| formula | symmetry | case | functional | ν of the strongest IR band within 120–400 cm⁻¹ [cm-1] | band strength A of the most intense infrared absorption within 120–400 cm⁻¹ [km/mol per formula unit] | ΣI_IR/V (120–400 cm⁻¹) [km/mol per Å³] | relative contribution of the most intense infrared peak in the range 120–400 cm⁻¹ to the total intensity of the whole spectrum [%] | frequency of the highest optical mode at q = 0 neglecting LO–TO splitting [cm-1] |
|---|---|---|---|---|---|---|---|---|
| TlAlW2O8 | P-3m1, trigonal | window: 120 400 | r2SCAN | 345 | 1073 | 5.98 | 13 | 1046 |